Calculated properties

* zinc-blende GaP (F-43m), Sb on P's site, neutral: HSE06 d(Sb–Ga) for the 4 closest Ga atoms 2.54 angstrom, longitudinal force constant ΦL(Sb–Ga) for the 4 Ga atoms nearest to Sb 7.7 eV/Å²